First-principles data

Crystal, Symmetry, Case, Method, Remark, Result
SrMgS2O8, "R-3, No. 148", "Vac_O^× defect (4-fold site), 48-atom host supercell, chemical potentials taken from the elemental phases", MACE-MPA-0+D3(BJ) (machine-learned potential), -, E_form 3.16 eV
ScHfPt4In2, "P-6m2, No. 187", -, HSE, -, D(E) averaged from about 0.4 eV below to about 0.4 eV above E_F 0.433 states/eV per atom
wurtzite AlN, "P63mc, No. 186", "Cr_Al defect, 1 out of 36", HSE, doubtful: it includes the strain energy of another functional's geometry, substitution energy 3.65 eV
Nb5W4(100) surface, "I4/mmm, No. 139", 9.7 Å slab, HSE, -, computed energy gap 0.00 eV
RbAlPH, "P63mc, No. 186", -, HSE, -, atomic volume 21.8 Å³ per atom
RuPd7Pt, Imm2, -, PET-OMat-S (machine-learned potential), -, formation enthalpy 0.04 eV atom⁻¹
Y5Ir2Sb, "Fmmm, No. 69", "Vac_Y^× defect (3-fold site), 32-atom host supercell, chemical potentials taken from the elemental phases", BEEF-vdW, doubtful: it includes the strain energy of another functional's geometry, E_form 2.46 eV
CaNiGa6, "P4/mmm, No. 123", "Cd_Ga defect (5-fold site), 1 out of 24", PET-OMat-S (machine-learned potential), -, substitution energy 0.50 eV